RuCo₄Cu₃ (#47) | PBEsol | magnetic moment per atom: 0.95 μB per atom
YFeF6 (C2/m), sheet, 2 layers | HISS | magnetic moment per atom: 0.62 μB per atom
GdCo₂B₂C(100) (#139), 7.0 Å thin film | PBEsol | magnetic moment per atom: 1.15 μB per atom
Li₂NiO₂, (0001) film, ca. 10 Å thick, outermost lithium exchanged for copper | HSE06 | magnetic moment per atom: 0.40 μB per atom
RuPtNi₂Al₂, (110) film, ca. 8 Å thick, outermost aluminum exchanged for copper | r2SCAN (remark: doubtful: the cell isn't fully relaxed) | magnetic moment per atom: 0.26 μB per atom
AgP₂VS₆ (#13) | optB88-vdW (remark: not the ground state) | magnetic moment per atom: 0.20 μB per atom
alpha-TeVO₄ (#14) | r2SCAN | magnetic moment per atom: 0.17 μB per atom
Fe4Pd3Ni (C2/m), (010) surface, 4.1 Å film | r2SCAN | magnetic moment per atom: 1.84 μB per atom
CoPt (I41/amd) | PBEsol | magnetic moment per atom: 1.08 μB per atom; vs experiment: CoPt (CuAu type, P4/mmm): saturation moment per atom = 1 μB (0 K, ordered state)
Y5MoWS12 (C2) | PBEsol (remark: doubtful: a missing or small moment may come from starting with too little spin, or none) | magnetic moment per atom: 0.04 μB per atom
Fe₃Ni₅(112̄0) (#160), 3.7 Å thin film | r2SCAN | magnetic moment per atom: 1.65 μB per atom
HCoO₂(112̄0) (#166), 11.4 Å thin film | HSE06 | magnetic moment per atom: 0.25 μB per atom